DFT results

With HSE06, we obtain for iron in an interstitial position in 2H-tungsten diselenide a shortest Fe–Se separation, defect charge +2 of 2.33 angstrom, a shortest Fe–Se separation, defect charge +1 of 2.29 angstrom and a shortest Fe–Se separation, defect charge 0 of 2.30 angstrom.